Task: estimate the r²SCAN result for orthorhombic Sc$_{2}$NiP (Amm2).
Answer: cell volume per atom 16.7 Å3/atom

Task: estimate the r²SCAN result for tetragonal Ti$_{5}$AlTe$_{2}$ (I4/mcm) (remark: metallic, and in good metals electrons carry most of the heat).
Answer: K/G 2.01, longitudinal wave velocity 5.78 km s⁻¹, transverse wave speed c$_{T}$ 3.16 km s⁻¹, v$_{m}$ 3.52 km s⁻¹, Θ$_{D}$ 403 K and minimum lattice thermal conductivity 0.99 W/m·K

Task: estimate the r2SCAN+U shifted to the HSE06 gap result for VSbF5 (C2/c).
Answer: calculated absorption onset energy minus bandgap 0.05 eV, direct absorption onset at α = 10 μm⁻¹ 5.94 eV, absorption coefficient at 589 nm from direct transitions 0.00 per μm and limiting efficiency of a 0.5-micrometre-thick solar cell based on the direct absorption spectrum 15.5 %

Q: What does r²SCAN give for HfAuZn (P63/mmc)?
A: The principal component of the electric field gradient at the zinc site is 0.63 ×10²¹ V/m², the Zn-site field-gradient asymmetry parameter is 0.11, the size of the Zn NMR quadrupolar coupling C$_{Q}$ is 1.84 MHz and the highest Zn NQR frequency is 0.552 MHz.